[DFT (PBEsol)] O (interstitial) at the TiSi₂(001)∥TiN(111) coincidence interface (Strukturbericht C54 TiSi₂, Ti-terminated TiN), one solute in every 1.38 nm², 7:19 surface cells coincident, 4.2° twist, TiN lattice strained by -3.1% and -3.6%, axes ordered from a (shortest) to c (longest) (remark: the same calculation in r2SCAN missed its lab check; an idealized interface, with no sites tried inside the TiN; the host has moments that may be an artifact; the interface was relaxed in a higher electronic state; the conductor would break within itself first): Rice-Wang change in work of separation per solute atom, solute on the TiN fracture surface (negative if embrittling) = -1.72 eV
[DFT (PBEsol)] P at the bcc Mo Σ13 (510)[001] symmetric tilt boundary, 1 solute atom per 0.76 nm² (remark: only its sign in r2SCAN was checked against measurements): solute-induced change in the work of separation per solute atom in the Rice-Wang model, lowest-energy site on either fracture surface (negative = embrittling) = -0.79 eV
[DFT (PBEsol)] Mg replacing Si at the (011) twin boundary in C54-phase TiSi₂, areal solute density 1/1.13 nm⁻², indices referred to a cell with a < b < c (remark: not checked against measurements; the fracture surfaces are metastable): solute-induced change in the work of separation per solute atom in the Rice-Wang model, lowest-energy site on either fracture surface (negative = embrittling) = -1.58 eV
[RPBE] fcc Rh Σ3(111)[1-10] symmetrical tilt grain boundary with B solute, 1 solute atom per 0.75 nm² (remark: only its sign in r2SCAN was checked against measurements): solute-induced change in the work of separation per solute atom in the Rice-Wang model, lowest-energy site on either fracture surface (negative = embrittling) = -0.26 eV
[DFT (PBEsol)] P at the (10-11)[1-210] symmetric tilt grain boundary in hcp Ru, one solute atom per 0.66 nm² (remark: only its sign in r2SCAN was checked against measurements): solute-induced change in the work of separation per solute atom in the Rice-Wang model, lowest-energy site on either fracture surface (negative = embrittling) = -2.02 eV
[DFT (PBEsol)] W substituting for Rh at the Σ3 (112)[1-10] symmetric tilt grain boundary in RhAl with the CsCl structure, 1 solute atom per 0.87 nm² (remark: not checked against measurements): Rice-Wang strengthening energy per solute atom (positive = strengthening, negative = embrittling), solute left at its as-cleaved site = 1.35 eV
[RPBE] Sn at the coincidence interface of Cu(111) with O-terminated α-Al2O3(0001), one solute atom per 0.72 nm², matched at 13:4 surface cells, rotated by 13.9°, Al2O3 strained by -4.2% and -4.2% (remark: the same calculation in r2SCAN missed its lab check; an idealized interface, with no sites tried inside the Al2O3; the host has moments that may be an artifact; a lower, rearranged form isn't counted; the conductor would break within itself first; the fracture surfaces are metastable; the bare oxygen-rich face may have a lower form): ΔW_sep per solute atom (Rice-Wang), solute on the Cu fracture surface, negative for embrittlement = 0.14 eV
[RPBE] Cu solute at the Σ9(221)[1-10] STGB in fcc Ir, 1 solute atom per 0.89 nm² (remark: only its sign in r2SCAN was checked against measurements): solute-induced change in the work of separation per solute atom in the Rice-Wang model, lowest-energy site on either fracture surface (negative = embrittling) = -0.60 eV